Computed values

Mg3Hf2TiPd6 in Cmmm; PBEsol (remark: doubtful: the cell and its end members may not have kept one structure); energy of mixing from MgHfPd2 and MgTiPd2 in the P4/mmm structure: 6.205 meV/atom
Hf2CN in P4/nmm, (110)-oriented surface, thickness t = 6.8 Å; PBEsol; work function: 2.97 eV